DFT results

YMgAlS4 (Imma) was studied in r²SCAN, where its distance to the next valence band equals 0.00 eV. ordered Hg0.5Cd0.5Te (P-4m2) was studied in r2SCAN+rVV10, where its distance to the next valence band equals 0.00 eV. Within r2SCAN+rVV10, Ra4CaS5 (R-3m) is found to have a distance to the next valence band of 0.05 eV. C12H18N4Se2 (C2/c) was studied in r2SCAN+rVV10, where its distance to the next valence band equals 0.11 eV. Ca2SmTaO6 (Pc) was studied in r²SCAN, where its distance to the next valence band equals 0.00 eV. RbLiSiAs2 (C2/m) was studied in r2SCAN+rVV10, where its distance to the next valence band equals 0.50 eV. CuScTe2 (P-42_1m) was studied in r2SCAN+rVV10, where its distance to the next valence band equals 0.00 eV. C12H21CuN2Si (P-1) was studied in r2SCAN+rVV10, where its distance to the next valence band equals 0.05 eV. YTa3O9 (P1) was studied in r²SCAN, where its distance to the next valence band equals 0.04 eV. Within r²SCAN, Zn2Ta2O7 (C2/m) is found to have a distance to the next valence band of 0.18 eV. K2PdAt4 (P4/mmm) was studied in r2SCAN+rVV10, where its distance to the next valence band equals 0.50 eV. Within r²SCAN, filled skutterudite ThRu4P12 is found to have a distance to the next valence band of 0.85 eV. Within r2SCAN+rVV10, BaCaPb2Cl8 (Pmmm) is found to have a distance to the next valence band of 0.26 eV. KBe2AlF8 (R-3m) was studied in r²SCAN, where its distance to the next valence band equals 0.00 eV. Na3SmEr2Te6 (C2/m) was studied in r2SCAN+rVV10, where its distance to the next valence band equals 0.00 eV. Within r²SCAN, InAlN2 (Pmc21) is found to have a distance to the next valence band of 0.15 eV.